First-principles data

Task: estimate the DFT-HSE06 result for beryllium oxide in P6₃/m.
Answer: calculated electronic band gap 8.31 eV
Experiment gives BeO (P63mc) a band gap of 10.59 eV (ground-state structure, not zinc-blende).

Task: estimate the DFT-r2SCAN result for BaSrPb in Pnma.
Answer: average QTAIM charge of Ba 1.15 e, average QTAIM charge of Sr 1.25 e and average QTAIM charge of Pb -2.40 e

Task: estimate the DFT-r2SCAN result for Pd₂PtAl₃ in P4/mmm.
Answer: 4d-projected electron count per Pd site in the occupied bands 9.4, palladium 4d band centre (filled states only, Fermi level at zero) -4.13 eV, 5d-projected electron count per Pt site in the occupied bands 9.1, platinum 5d band centre (filled states only, Fermi level at zero) -4.40 eV, 3p-projected electron count per Al site in the occupied bands 2.2 and aluminum 3p band centre (filled states only, Fermi level at zero) -4.65 eV

Task: estimate the DFT-r2SCAN result for BaSc₂Ni₉ in R-3m.
Answer: main component Vzz of the EFG tensor at Ba 0.65 ×10²¹ V/m², Ba quadrupolar asymmetry parameter ηQ 0.00, magnitude of e²qQ/h at the Ba site 3.70 MHz, highest NQR transition frequency for Ba 1.85 MHz, main component Vzz of the EFG tensor at Sc 1.18 ×10²¹ V/m² and Sc quadrupolar asymmetry parameter ηQ 0.00

Q: What does DFT-r2SCAN give for SrIrPdSn₂ in P4/nmm?
A: The calculated band-gap energy (incl. SOC) is 0.00 eV.

Q: What does DFT-r2SCAN give for Y₅ScN₆ in C2/m?
A: The average Bader volume of Y is 12.8 Å3, the average Bader volume of Sc is 9.6 Å3 and the average Bader volume of N is 16.0 Å3.

Q: What does r2SCAN+rVV10 give for K₂U₂ZrSe₆ in C2/m?
A: The saturation magnetic polarisation Js is 0.21 T and the spin polarization P at the Fermi energy is 100 %.

Task: estimate the DFT-r2SCAN result for Y₂ZnAs in Amm2.
Answer: Y 4d partial density of states at the Fermi level per eV per Y atom 0.75, Zn 3d partial density of states at the Fermi level per eV per Zn atom 0.013, As 4s partial density of states at the Fermi level per eV per As atom 0.007 and As 4p partial density of states at the Fermi level per eV per As atom 0.054

Task: estimate the DFT-r2SCAN result for YZn₂In in Pmma.
Answer: density of states at the Fermi energy 0.33 per eV per atom

Task: estimate the r2SCAN shifted to the HSE06 gap result for BiAlO3 in C2/c.
Answer: refractive index in the long-wavelength limit 2.33, high-frequency relative permittivity 5.42, real refractive index (589 nm) 2.41, long-wavelength Δn 0.036, birefringence (λ = 589 nm) 0.045 and Abbe number (νd) 21

Task: estimate the DFT-r2SCAN result for Sr₄Sn₅Ge₂ in P2/m.
Answer: unscreened Drude plasma frequency ħω_p 3.24 eV, lowest unscreened intraband plasma energy over electric-field directions 3.02 eV, lowest plasmon energy 11.90 eV, negative of the ratio of the real to the imaginary part of the permittivity at 633 nm 0.15, solar absorptivity of the opaque material 46 % and luminous transmittance of a 10 nm thick film 30 %

Task: estimate the r2SCAN+rVV10 result for Cs₂NaRuCl₆ in P-3m1.
Answer: cell volume per atom 27.9 Å3/atom

Task: estimate the r2SCAN+rVV10 result for KAgMgCl₄ in P2₁/m.
Answer: ΔE_hull 88 meV atom⁻¹, atomization energy per atom 3.34 eV atom⁻¹ and D_calc 2.91 g/cm3

Task: estimate the DFT-r2SCAN result for AuHf₄N₃ in P6₃/mmc.
Answer: ΔEf -1.53 eV atom⁻¹

Q: What does DFT-r2SCAN give for La₆C₂NSe₃ in C2/m?
A: The elastic stiffness C11 is 140 GPa, the elastic stiffness C12 is 59.8 GPa, the elastic stiffness C13 is 59.6 GPa, the elastic stiffness C22 is 141 GPa, the elastic stiffness C23 is 59.9 GPa and the elastic stiffness C33 is 154 GPa.

Task: estimate the DFT-r2SCAN result for W₂Rh₂Pt in C2/c.
Answer: R(450 nm) 60 %, R(550 nm) 60 %, R(633 nm) 61 % and R(650 nm) 61 %

Task: estimate the r2SCAN + spin-orbit coupling result for N₂SeS₂O₂ in C2/c.
Answer: valence-band spin-splitting energy 0.00 meV, k-linear spin-splitting coefficient of the valence band 0.00 eV Å, spin splitting of the conduction band 0.00 meV and spin-splitting coefficient α for conduction electrons 0.00 eV Å

Task: estimate the r2SCAN+U result for Lu₂Fe₂O₇ in Fd-3m.
Answer: color coordinate L* 47, CIELAB a* 0.00, CIELAB b* (+ yellow, − blue) -10 and chroma in the CIE L*a*b* colour space 10

Task: estimate the DFT-r2SCAN result for Sr₈Si₁₁ in Imm2.
Answer: average QTAIM charge of Sr 1.31 e and average QTAIM charge of Si -0.95 e

Task: estimate the DFT-r2SCAN result for Pb₄GdSb₃O₁₃ in R3m.
Answer: average electron effective mass 0.37 m₀

Q: What does r2SCAN+rVV10 give for Ca5Si2Te2 in Cmce?
A: The average electron effective mass is 0.94 m₀.

Task: estimate the DFT-r2SCAN result for AuGaAl in P4₂/mmc.
Answer: volume-normalized absorption cross section of a small nanosphere in water (400–700 nm) 17 μm²/μm³ and volume-normalized absorption cross section of a small nanosphere in water (700–1350 nm) 4.4 μm²/μm³

Task: estimate the r2SCAN+U result for Na2Mn3O7 in P-1.
Answer: effective mass of holes at 2° to the c-axis 8.0 m₀ and hole effective mass mh* at 27° from the b* axis 17 m₀

Q: What does DFT-r2SCAN give for Sc6Rh5Zn in Immm?
A: The cell volume per atom is 16.8 Å3/atom.

Q: What does DFT-r2SCAN give for YWN3 in C2/m?
A: The cohesive energy Ec including the spin-orbit interaction is 6.35 eV atom⁻¹.

Q: What does DFT-r2SCAN give for Ba₂InRuO₆ in P-3m1?
A: The magnetization M is 0.00 μ_B/atom.

Task: estimate the DFT-r2SCAN result for Ba₃Ag₄Al₄ in I-43m.
Answer: color coordinate L* 78, CIELAB a* -2, CIELAB b* (+ yellow, − blue) 4 and chroma in the CIE L*a*b* colour space 4

Task: estimate the DFT-r2SCAN result for Lu₂TiO₅ in Cmcm.
Answer: hole mass parallel to the c-axis 1.2 m₀, m*h,a 2.1 m₀ and hole effective mass along the b axis 2.3 m₀

Q: What does DFT-HSE06 give for Mg₂CdSb₂ in P3m1?
A: The calculated smallest direct band-gap energy Eg,dir is 1.24 eV and the calculated band-gap energy (incl. SOC) is 0.00 eV.

Task: estimate the r2SCAN+rVV10 result for C₁₅H₁₃Br₃N₂O₃ in P-1.
Answer: shortest C–Br bond length 1.90 Å

Task: estimate the DFT-r2SCAN result for La₃Ag₂Zn₇ in R-3m.
Answer: 3d-projected electron count per Zn site in the occupied bands 10 and zinc 3d band centre (filled states only, Fermi level at zero) -7.31 eV

Q: What does DFT-r2SCAN give for Ca₄Pd₃Ge in Pmm2?
A: The bare plasma frequency ωpl is 3.20 eV, the Fermi-surface rms average of vF is 4.75 ×10⁵ m/s, the resistivity–mean free path product (ρλ) is 24.9 ×10⁻¹⁶ Ω m², the minimum unscreened plasma frequency is 1.56 eV, the maximum Drude plasma frequency is 3.84 eV and the electrical resistivity times electron mean free path (ρ·λ) for transport along the best axis is 17.3 ×10⁻¹⁶ Ω m².